Calculations on the (1 0 0) face of CaIrSn [P4/nmm, #129] (8.8 Å film) with r²SCAN yield a theoretical band gap of 0.00 eV.